First-principles data

- Ca6MgCu22 [Fm-3m], interstitial H: BEEF-vdW M_tot(host cell + one H atom) − M_tot(host cell) 0.00 Bohr magnetons
- InAgTe₂ [I-42d, #122], interstitial H atom (Hᵢ): r2SCAN+rVV10 M_tot(host cell + one H atom) − M_tot(host cell) 0.00 Bohr magnetons